Computed values

FeGeSi in Fmmm (biaxially strained by -1.5% in the (001) plane) was studied in PBEsol, where its lattice constant a equals 4.715 Å, its lattice constant b equals 7.874 Å, its lattice constant c equals 8.146 Å, its density equals 6.877 g/cm³, its mean distance to the nearest neighbour equals 2.414 Å and its shortest distance from Ge to its first shell of neighbours equals 2.463 Å.

ScAl5N6 in C2/m (uniaxially strained by -1% along [010]) was studied in PBEsol, where its lattice constant a equals 5.071 Å, its lattice constant b equals 8.686 Å, its lattice constant c equals 5.067 Å, its density equals 4.170 g/cm³, its mean distance to the nearest neighbour equals 2.003 Å and its shortest distance from Sc to its first shell of neighbours equals 2.130 Å.

In2Ga2SeTe3 in Fmm2 (biaxially strained by -1.5% in the (100) plane) was studied in r2SCAN, where its lattice constant a equals 7.100 Å, its lattice constant b equals 11.58 Å, its lattice constant c equals 11.46 Å, its density equals 5.859 g/cm³, its mean distance to the nearest neighbour equals 2.866 Å and its shortest distance from In to its first shell of neighbours equals 2.617 Å.

Within PBE+D3(BJ), Sb4OSe4Te in Cm (biaxially strained by -1.5% in the (100) plane) is found to have a lattice constant a of 19.98 Å, a lattice constant b of 3.908 Å, a lattice constant c of 6.705 Å, a density of 6.057 g/cm³, a mean distance to the nearest neighbour of 2.633 Å and a shortest distance from Te to its first shell of neighbours of 2.930 Å.

WNb2ReS8 in Pmm2 (biaxially strained by -2% in the (001) plane) was studied in r2SCAN+D3(BJ), where its lattice constant a equals 3.160 Å, its lattice constant b equals 11.98 Å, its lattice constant c equals 5.628 Å, its density equals 6.331 g/cm³, its mean distance to the nearest neighbour equals 2.403 Å and its shortest distance from W to its first shell of neighbours equals 2.400 Å.

WMoSSe3 in P3m1 (biaxially strained by -1.5% in the (0001) plane) was studied in PBE+D3(BJ), where its lattice constant a equals 3.197 Å, its lattice constant c equals 12.68 Å, its density equals 8.124 g/cm³, its mean distance to the nearest neighbour equals 2.481 Å, its shortest distance from W to its first shell of neighbours equals 2.409 Å and its longest distance from W to its first shell of neighbours equals 2.529 Å.

Si3GeSn2 in Imm2 (biaxially strained by +1% in the (001) plane) was studied in PBEsol, where its lattice constant a equals 4.161 Å, its lattice constant b equals 4.176 Å, its lattice constant c equals 17.38 Å, its density equals 4.337 g/cm³, its mean distance to the nearest neighbour equals 2.507 Å and its shortest distance from Ge to its first shell of neighbours equals 2.458 Å.

ordered Ta0.5Nb0.5C in R-3m (pressure: 3 GPa) was studied in PBEsol, where its lattice constant a equals 3.134 Å, its lattice constant c equals 15.35 Å, its density equals 11.36 g/cm³, its mean distance to the nearest neighbour equals 2.211 Å, its shortest distance from Ta to its first shell of neighbours equals 2.205 Å and its longest distance from Ta to its first shell of neighbours equals 2.205 Å.

NiCo3Si8 in R-3m (pressure: 4 GPa) was studied in r2SCAN, where its lattice constant a equals 3.735 Å, its lattice constant c equals 36.72 Å, its density equals 5.168 g/cm³, its mean distance to the nearest neighbour equals 2.270 Å and its mean distance from the Ni site to its 8 nearest neighbours equals 2.310 Å.

Within PBEsol, ordered ZnSe0.5Te0.5 in P3m1 (biaxially strained by +3% in the (0001) plane) is found to have a lattice constant a of 4.250 Å, a lattice constant c of 6.670 Å, a density of 5.368 g/cm³, a mean distance to the nearest neighbour of 2.515 Å, a shortest distance from Te to its first shell of neighbours of 2.616 Å and a longest distance from Te to its first shell of neighbours of 2.631 Å.

Within PBEsol, WMo2 in P-3m1 (uniaxially strained by +1.5% along [0001]) is found to have a lattice constant a of 4.419 Å, a lattice constant c of 2.759 Å, a density of 13.37 g/cm³, a mean distance to the nearest neighbour of 2.711 Å, a shortest distance from W to its first shell of neighbours of 2.713 Å and a longest distance from W to its first shell of neighbours of 2.759 Å.

ordered Si0.5Sn0.5 in P-3m1 was studied in PBE, where its lattice constant a equals 4.213 Å, its lattice constant c equals 7.188 Å, its density equals 4.413 g/cm³ and its mean distance to the nearest neighbour equals 2.569 Å.

Within PBEsol, Ga2AlSb3 in I-4m2 (biaxially strained by -3% in the (001) plane) is found to have a lattice constant a of 4.213 Å, a lattice constant c of 18.85 Å, a density of 5.279 g/cm³, a mean distance to the nearest neighbour of 2.624 Å, a shortest distance from Ga to its first shell of neighbours of 2.620 Å and a longest distance from Ga to its first shell of neighbours of 2.623 Å.

Al2O3 in R3m (uniaxially strained by +1.2% along [0001]) was studied in PBEsol, where its lattice constant a equals 3.007 Å, its lattice constant c equals 17.50 Å, its density equals 3.707 g/cm³, its mean distance to the nearest neighbour equals 1.871 Å, its shortest distance from Al to its first shell of neighbours equals 1.736 Å and its longest distance from Al to its first shell of neighbours equals 1.992 Å. When unstrained Al2O3 (trigonal, R-3c) is measured, the density is 3.9 g/cm³.

Within PBEsol, Fe2PtNi in Cmmm (-1.5% biaxial strain in the (010) plane) is found to have a lattice constant a of 5.048 Å, a lattice constant b of 7.415 Å, a lattice constant c of 2.569 Å, a density of 12.62 g/cm³, a mean distance to the nearest neighbour of 2.524 Å and a shortest distance from Fe to its first shell of neighbours of 2.524 Å.

Within PBEsol, Na2TaNbO6 in P4/mmm is found to have a lattice constant a of 3.946 Å, a lattice constant c of 7.892 Å, a density of 5.620 g/cm³, a mean distance to the nearest neighbour of 2.132 Å, a shortest distance from Nb to its first shell of neighbours of 1.969 Å and a longest distance from Nb to its first shell of neighbours of 1.973 Å.

In5Sb4Bi in R3m (+1.5% uniaxial strain along [0001]) was studied in PBEsol, where its lattice constant a equals 4.627 Å, its lattice constant c equals 57.58 Å, its density equals 5.927 g/cm³, its mean distance to the nearest neighbour equals 2.842 Å, its shortest distance from Sb to its first shell of neighbours equals 2.837 Å and its longest distance from Sb to its first shell of neighbours equals 2.847 Å.

Within r2SCAN, Nb5MoC3N3 in P3m1 is found to have a lattice constant a of 3.013 Å, a lattice constant c of 16.50 Å, a density of 8.174 g/cm³ and a mean distance to the nearest neighbour of 2.186 Å.

MnAsO4F in Pnma was studied in PBE+U, where its lattice constant a equals 7.474 Å, its lattice constant b equals 6.369 Å and its lattice constant c equals 7.682 Å.

BiTaO4 in I4_1/amd (uniaxially strained by -3% along [001]) was studied in PBEsol, where its lattice constant a equals 7.527 Å, its lattice constant c equals 6.560 Å, its density equals 8.111 g/cm³, its mean distance to the nearest neighbour equals 1.939 Å, its shortest distance from O to its first shell of neighbours equals 1.850 Å and its longest distance from O to its first shell of neighbours equals 1.850 Å. In the lab, unstrained BiTaO4 (phase not stated) shows a density of 9.149 g/cm³ (from XRD lattice parameters).

hexagonal CuSe (biaxially strained by +1.2% in the (0001) plane) was studied in LDA, where its lattice constant a equals 3.964 Å, its lattice constant c equals 16.92 Å, its density equals 6.165 g/cm³, its mean distance to the nearest neighbour equals 2.344 Å, its shortest distance from Se to its first shell of neighbours equals 2.289 Å and its longest distance from Se to its first shell of neighbours equals 2.412 Å. As measured, unstrained CuSe (klockmannite (covellite type), P63/mmc) has a = 3.939, c = 17.25 Å. As measured, unstrained CuSe (klockmannite, P63/mmc) has a density of 6.122 g/cm³ (298 K, X-ray density).

Within PBE, Ni2GaBi in Pmn2_1 (biaxially strained by -1.6% in the (001) plane) is found to have a lattice constant a of 3.983 Å, a lattice constant b of 6.128 Å, a lattice constant c of 5.305 Å, a density of 10.16 g/cm³, a mean distance to the nearest neighbour of 2.533 Å and a shortest distance from Ni to its first shell of neighbours of 2.454 Å.

Within PBE, HoMn2Co3As3 in Cmcm is found to have a lattice constant a of 3.638 Å, a lattice constant b of 12.26 Å and a lattice constant c of 11.99 Å.

1T-TiSe2 (biaxially strained by +1.5% in the (0001) plane) was studied in PBE+D3(BJ), where its lattice constant a equals 3.534 Å, its lattice constant c equals 5.813 Å, its density equals 5.436 g/cm³, its mean distance to the nearest neighbour equals 2.551 Å, its shortest distance from Ti to its first shell of neighbours equals 2.551 Å and its longest distance from Ti to its first shell of neighbours equals 2.551 Å. Experiment gives unstrained TiSe2 (CdI2 type, P-3m1) a = 3.535 Å. Experiment gives unstrained TiSe2 (hexagonal, P-3m1) a density of 5.26 g/cm³.